Simulation summary

crystal & space group & case & theory & remark & result \\
\hline
hydroxylated bixbyite In2O3(111), with 3.4 bridging OH per nm² & - & surface In atom (bonded to 5 O, and to O of the adsorbate; 1.4 Å below the adsorbate-free surface's top heavy atom; one of 2 alike) beside the adsorbed product of the step OH* + EtOH → OEt* + H2O, coverage 0.56 per nm² & r2SCAN ΔSCF on r2SCAN+rVV10 geometries & the product may have lower forms & core-level In 3d5/2 binding-energy shift (relative to the substrate's own line) 0.19 eV; initial-state part of the In 3d5/2 shift (relative to the substrate's own line) 0.11 eV; final-state (screening) part of the In 3d5/2 shift (relative to the substrate's own line) 0.08 eV \\
H2* on H-precovered Ir(211), 9.1 H nm⁻² & - & 1.09 nm² cell & optB88-vdW//rev-vdW-DF2 & the same calculation in rev-vdW-DF2 missed its lab check on clean surfaces; an adsorbed state may be short-lived; it may split as it lands & change in adsorption energy from the clean surface (positive if weaker) -0.01 eV \\
the first transition state in the aqueous cleavage of the Ge-O bond of Ge(OGeH3)2(OH)-OGeH3 (a cluster model of GeO2) by F⁻ & - & 3 further explicit waters, etchant at 1 mol/L, associative path; at this point: Ge-F forms & ωB97M-V/SMD//B3LYP-D4 & - & Ge-O Wiberg bond order (bond to the leaving group) 0.72; intrinsic atomic orbital charge on the central Ge 1.71 e; intrinsic atomic orbital charge on the leaving O -0.96 e; Ge-F Wiberg bond order (forming bond) 0.14 \\
cubic CoAl & Pm-3m & in compression along [110], other stresses relaxed & DFT-r2SCAN & run without spin, though a magnetic state lies lower at the highest stress & distance between the Co-Co neighbours that the load stretches most (at 10% compressive strain) 3.017 Å; distance between the Co-Co neighbours that the load stretches most (at 12% compressive strain) 3.097 Å; distance between the Co-Co neighbours that the load stretches most (at 13% compressive strain) 3.143 Å; distance between the Co-Co neighbours that the load stretches most (at 14% compressive strain) 3.190 Å \\
the reaction Ru(chd)(CO)* → Ru(chd)* + CO* on Ru/Si-terminated CsCl-type RuSi(110) precovered with 14.4 Si per nm² & - & 0.97 nm² cell, chd: 1,3-cyclohexadiene & RPBE//rev-vdW-DF2 & the surface itself rearranges; the saddle has no imaginary mode on a rigid slab & activation barrier from the adsorbed reactant 1.39 eV \\
Y/W co-doped tetragonal ZrO2 (P42/nmc) with 6.25% Y and 3.12% W on the cation sites & - & stress-free, one quasi-random Zr29Y2WO64 cell & DFT (LDA) & the same calculation in r2SCAN+rVV10 missed its lab check & energy relative to the polar Pca21 phase -12.0 meV per formula unit \\
substitutional O replacing the dangling-bond N of the Ga3 back-bonded site near the HfO2–GaN(0001) interface & - & 1.2 Å into the GaN from interface 2, the N face, (000-1), of GaN against HfO2 & HISS & one site in one model; not checked against measurements & passivation reaction energy (negative if exothermic) exchanging atoms with O2 molecules and N2 molecules (Fermi level at mid-gap of GaN) -3.79 eV \\
a single O adatom on bare wurtzite ZnO(10-10) & - & - & DFT-PBEsol & the same calculation in r2SCAN+rVV10 missed its lab check on barriers; the search for paths was incomplete; a saddle lies slightly off the traced path; assumes that the spin changes freely along the path & hopping diffusion barrier in the easiest direction 0.845 eV; hopping diffusion barrier in the second easiest direction 0.845 eV \\
clean rutile TiO2 (110) surface & - & ordered monolayer of the carboxylic acid C13H23F3O2 (R-COOH → RCOO* + H*, R = 12,12,12-trifluorododecyl, H* on a surface anion), 3.92 molecules per nm², 3 per cell & optB88-vdW on rev-vdW-DF2 geometries & this kind of calculation missed its lab check; sensitive to the slab's thickness; such changes were mostly too negative; not every molecule is bonded to the surface; protons moved, so the layer isn't quite the equation's product & change in work function on coating (the step in the vacuum level, with no band bending) -0.63 eV \\
tetragonal SrTiO3 & - & Ir incorporated on the Ti sublattice (Ir_{Ti}), charge 0, spin 1/2, about C1 symmetry, nucleus: Ir with 6 O at 1.95 to 2.01 Å, part of the defect and with the most spin & PBEsol on HSE06 geometries & transition-metal guests' couplings missed their lab check; some of the distortion may be the host's own; the orbital term is left out, and may be large; the isotropic part lacks core polarization & axial ¹⁹³Ir hyperfine coupling b (A∥ = a + 2b) -18.2 MHz \\
clean (-111)-oriented monoclinic ZrO2 surface & - & surface O atom (bonded to H and 2 Zr; donating an H bond to S; 0.1 Å above the adsorbate-free surface's top heavy atom) beside reacted MeSH (split into CH3S (on Zr) and H (on O)), coverage 0.75 per nm² & PBEsol ΔSCF on r2SCAN+rVV10 geometries & its lab check passed, but had no case like this; other products may be lower & core-level O 1s binding energy (from the vacuum level of the adsorbate-free surface, calibrated to one measured line) 536.53 eV; core-level O 1s binding-energy shift (relative to the substrate's own line) 1.19 eV \\
rutile TiO2 with 3 B substituting for Ti and 1 B interstitial per 12 formula units & - & lowest arrangement found, stress-free, space group P1, the ideal rutile cell's axes a ≤ b & PBEsol on r2SCAN+rVV10 geometries & not checked against measurements; the rutile cell is partly reconstructed; the rutile cell can't hold a distortion that may lower it & mean Born effective charge of Ti along a 5.60 e; mean Born effective charge of Ti along b 5.42 e; mean Born effective charge of Ti along c 6.21 e; mean Born effective charge of B along a 3.02 e; mean Born effective charge of B along b 1.74 e; mean Born effective charge of B along c 3.96 e \\
aqueous conversion of [La(C6H5O7)(OH)(H2O)5]⁻ (square antiprismatic, singlet, ligand bound by 2 carboxyl O, protonated at alcohol O) to [La(C6H5O7)(OH)(H2O)4]⁻ (dodecahedral, singlet, ligand bound by 1 alcohol OH and 2 carboxyl O, protonated at coordinated alcohol O) & - & balanced by liquid water; ligand, in any protonation state: citrate & PBE0-D3(BJ)/SMD//B3LYP-D4 with no outer waters & not checked against measurements & standard Gibbs energy change at 25 °C -12.2 kJ/mol \\
4H-SiC & - & Ge incorporated on the Si sublattice neighboring B incorporated on the C sublattice (Ge_{Si}–B_{C}), 4H polytype, charge +1, spin 1, on the hexagonal site of Si and the quasi-cubic site of C, about C1 symmetry, nucleus: B with 3 Si at 1.93 to 2.00 Å and 1 Ge at 2.04 Å, part of the defect and with the most spin & r2SCAN on HSE06 geometries & the ground state is unsure & quadrupole coupling eQVzz/h of ¹¹B -1.71 MHz; net spin on the atom (in its Voronoi cell) 0.473 electrons \\
alpha-aluminum trifluoride & - & Bi replacing Al, with the pure elements as reservoirs & rev-vdW-DF2 with HSE06 band edges & not checked against measurements & formation energy with Fermi level in mid gap 6.68 eV; most stable charge with Fermi level in mid gap 0.00 e \\
clean Si0.5Ge0.5(100)-p(2×2) with buckled dimers & - & C atom (bonded to 3 F and C; one of 2 alike) of intact adsorbed hexafluoroacetylacetone (enol), coverage 0.82 per nm² & HSE06 ΔSCF on r2SCAN+rVV10 geometries & not checked against measurements; one random arrangement of the alloy; less sure, as electrons probably drifted into a level that the hole pulls down & core-level C 1s binding-energy shift (relative to C bonded to 3 F and C in gaseous Hhfac, a mean over 2 such atoms) -2.14 eV \\
planar-constrained hexagonal h-GaN with 8.33% of the cations replaced by Ca and 4.17% by Nb & - & stress-free, one quasi-random Ga42Ca4Nb2N48 cell & DFT (LDA) & not checked against measurements & energy relative to the wurtzite phase 360.9 meV per formula unit \\
low-density amorphous form of SiO2 & - & reaction Si-O + H2 → Si-H + H-O of one molecule with one Si-O bond, lowest found in a search over such bonds & r2SCAN+rVV10 & barely checked against measurements; the glass is a bond-switching model; probably about 0.2 eV too low, to judge by coupled cluster on molecules & transition-state energy (relative to the free gas and the empty glass) 1.99 eV \\
zinc-blende ZnTe & - & H in an interstitial position (H_{i}), charge -1, no free-carrier scattering, 1e20 defects/cm³, 300 K, relaxation-time approximation & PBEsol (partly with r2SCAN force constants) + T-matrix and Boltzmann transport & the same calculation in r2SCAN missed its lab check on dopants that give free carriers; the defect's scattering is probably a little low; rough, as an atom is too loosely held to be harmonic & phonon frequency (below which 50% of the heat is carried) 1.0 THz; phonon mean free path (below which 50% of the heat is carried) 91 nm \\
argutite (GeO2) & - & Au incorporated on the Ge sublattice (Au_{Ge}) & DFT-HSE06 & this charge state isn't settled & distance from the Au atom to its nearest neighbour, O (charge +1) 1.95 Å; displacement of the Au atom from the lattice site (charge +1) 0.00 Å; distance from the Au atom to its nearest neighbour, O (charge 0) 1.96 Å; displacement of the Au atom from the lattice site (charge 0) 0.00 Å; distance from the Au atom to its nearest neighbour, O (charge -1) 2.06 Å; displacement of the Au atom from the lattice site (charge -1) 0.00 Å \\
one extra water molecule, undissociated or as two hydroxyl groups, in amorphous Ga-Zn oxide with Ga:Zn = 1:2 & - & at a site beside a void where it rests at charge 0 as two hydroxyls, with O bonded to Ga at 1.86 Å, Ga at 1.88 Å, and O bonded to Zn at 2.01 Å, Zn at 2.06 Å, Zn at 2.07 Å & HISS & a learned potential made the glass; not checked against measurements, and a related check on crystals missed; one site in one model; includes a lasting rearrangement of the glass & energy as two hydroxyls less that as the whole molecule -0.48 eV \\
wurtzite AlN & - & Li incorporated on the Al sublattice neighboring Hf incorporated on the Al sublattice (Li_{Al}–Hf_{Al}), charge 0, spin 1/2, about C1 symmetry, nucleus: N with 4 Al at 1.88 to 1.90 Å, 2.89 Å from the atom with the most spin & r2SCAN on HSE06 geometries & in a test radical the isotropic part was over 25% off the all-electron value & isotropic ¹⁴N hyperfine coupling a 4.66 MHz; axial ¹⁴N hyperfine coupling b (A∥ = a + 2b) 3.12 MHz \\
fluorinated (001) surface of monoclinic HfO2 with a bridging F coverage of 7.6 nm⁻² & - & B atom (bonded to 3 F, and to O of the surface) of intact adsorbed BF3, coverage 0.95 per nm² & PBEsol ΔSCF on r2SCAN+rVV10 geometries & not checked against measurements; one of several forms of this termination; the surface is metastable, as it has a lower form & core-level B 1s binding-energy shift (relative to B bonded to 3 F in gaseous BF3) -2.69 eV \\
reaction C6H6* → cyclo[CCHCHCHCHCH]* + H* on Si-terminated tetragonal WSi2(112) precovered with 14.5 Si per nm² & - & 1.24 nm² cell & rev-vdW-DF2 & this method missed its lab check on clean surfaces' barriers; the layer rearranges into a lower form than its reference; an adsorbed state may be short-lived; the search may have missed a lower arrangement of the layer & activation barrier from the adsorbed reactant 1.05 eV \\
In-Ga-Zn oxide (amorphous, 1:4:1 metal atomic ratio) & - & Zn atom (neighbours O at 1.91, 1.97, 2.02 and 2.13 Å; nearest metal In at 3.09 Å; 1.99 Å from the defect) at an O vacancy (charge +2; the missing O was bonded to 2 Ga and 1 Zn; nearest metals Zn at 2.0 Å, Ga at 2.4 Å, Ga at 3.0 Å, Zn at 3.5 Å and In at 3.6 Å) & LAK ΔSCF on r2SCAN geometries & not checked against measurements; a learned potential made the glass; without the cell's charged background, about 0.2 eV higher per unit of positive charge & core-level Zn 2p binding-energy shift (relative to its element's mean in the defect-free film) 0.50 eV \\
interface model of orthorhombic Hf0.5Zr0.5O2(100) on a-SiO2 & - & O atom (bonded to 2 Si at 1.65 to 1.68 Å and 1 La at 2.48 Å; bonded to the added La; 0.6 Å into the amorphous SiO2 from the interface) at an O vacancy with 2 La in place of Hf and Zr beside it (charge 0; 0.8 Å into the orthorhombic Hf0.5Zr0.5O2 from the interface) in a stack & PBEsol ΔSCF on HSE06 geometries & atoms' shifts narrowly missed their lab check; one small model of the interface; the alloy is an ordered stand-in; includes a wider rearrangement of the stack; atoms move off their sites; includes this model's interface dipole & core-level O 1s binding-energy shift (relative to the mean line inside the orthorhombic Hf0.5Zr0.5O2 without the defect) 2.36 eV; initial-state part of the O 1s shift (relative to the mean line inside the orthorhombic Hf0.5Zr0.5O2 without the defect) 1.16 eV; final-state (screening) part of the O 1s shift (relative to the mean line inside the orthorhombic Hf0.5Zr0.5O2 without the defect) 1.20 eV \\
adsorbate-free Ru (0001) facet & - & C atom (bonded to H, 2 C and Mo; C-C 1.47 to 1.48 Å, C-Mo 2.23 Å) of intact adsorbed Mo(C6H6)2, coverage 0.99 per nm² & r2SCAN ΔSCF on r2SCAN+rVV10 geometries & its lab check passed, but had no case like this; partly dissociated, with a bond stretched by over 18%; at best metastable, as a reacted form is lower & core-level C 1s binding energy (from the Fermi level, calibrated to one measured line) 283.67 eV \\
gaseous HfCp(OH)3 & - & name: (cyclopentadienyl)trihydroxohafnium & G0W0@ωB97X-D3(BJ)//ωB97X-D3(BJ) & not checked against measurements & binding energy of occupied level 13 (counted from the highest, with levels of like energy grouped) 29.4 eV \\
Ge_Al at the Σ3 (111)[1-10] STGB in CsCl-type RhAl & - & substituting on the most open Al site, one solute atom per 0.61 nm² & DFT-r2SCAN & not checked against measurements & segregation energy from a substitutional site in bulk RhAl (negative if bound) -0.85 eV \\
the aqueous cleavage of the Ta-O bond of TaO(OH)2-OTaO(OH)2 (a cluster model of Ta2O5) by HF2⁻ & - & no further explicit waters, etchant at 1 mol/L, a path on which the metal first binds the new group & r2SCAN-D4/SMD//B3LYP-D4 & this method missed its lab check; rough, as its top isn't a saddle; the metal has fewer neighbors than in many solids, so may react far more easily than its film; the metal may hold too few waters; with so few waters the barrier may be far off; ωB97M-V's barriers on metals are below measured ones; forms with a further bridge, which can be much lower, were left out & Gibbs energy barrier at 25 °C (largest rise from the reactants or any minimum reached first) 48.4 kJ/mol; log10 of the Eyring rate per bond in s⁻¹ (25 °C, 1 mol/L of etchant) 4.3 \\
bare (0001) surface of β-Si3N4 in a reconstructed form & - & one impact of a neutral 15 eV Ar atom, incident along the normal, on a line that passes 1.78 Å from N 0.8 Å below the top and 0.46 Å from Si 1.9 Å below the top, slab at 0 K, at the moment of the greatest force on the projectile & r2SCAN molecular dynamics & one trajectory, not a mean & force on the projectile 21.1 eV/Å; distance from the projectile to the nearest Si atom 1.74 Å; depth of the projectile (below the host's highest atom, negative above it) 0.39 Å; kinetic energy of the projectile 3.26 eV \\
sinoite (Si2N2O) & - & P incorporated on the Si sublattice neighboring F incorporated on the O sublattice (P_{Si}–F_{O}), charge +1, spin 1/2, about C1 symmetry, nucleus: P with 3 N at 1.64 to 1.65 Å, part of the defect and with the most spin & DFT-HSE06 & the isotropic part lacks core polarization & principal ³¹P hyperfine value (smallest in size) 1645 MHz; principal ³¹P hyperfine value (middle in size) 1650 MHz; principal ³¹P hyperfine value (largest in size) 2186 MHz \\